DFT results

According to DFT-HSE06, Sc3GaN4 [Pm-3m] has a computed band-gap energy of 0.64 eV.
According to DFT-r2SCAN, NaAu4Al4 [I422] has an energy above the convex hull of competing phases of -27 meV/atom and a density of states at the Fermi energy of 0.19 per eV per atom.